PET-MAD-S 1.6 (machine-learned potential) run on Sn₄Ge₄SeTe₇ in No. 1, neutral point defect V(Sn) (site 1 of 4), pure-element reservoirs, 32-atom supercell finished: formation energy = 0.24 eV
r2SCAN meta-GGA run on CuPd₃Pt₂ in No. 123, (110) surface plane, 7.8 Å thick finished: surface energy = 1.83 J/m2
r²SCAN+D3(BJ) run on WNbS4 in P-6m2, neutral Nb vacancy, 24-atom cell, from the pure elements finished: formation energy = 6.01 eV
r²SCAN-L run on Al₂Cu₂Pt in No. 156, neutral point defect V(Pt), pure-element reservoirs, 30-atom supercell (remark: doubtful: it includes the strain energy of another functional's geometry) finished: formation energy = 2.83 eV